Compound; Case; Method; Remark; Energy of the heaped or upright form relative to the flat-lying form [eV]
a 2-atom W cluster on α-cristobalite SiO2(101) with 4.9 Si-H per nm²; unreacted with the surface; HSE06+D3(BJ)//r2SCAN+rVV10; "the same calculation in r2SCAN+rVV10 missed its lab check; rests on an intact structure that is metastable against reacting with the surface"; 0.02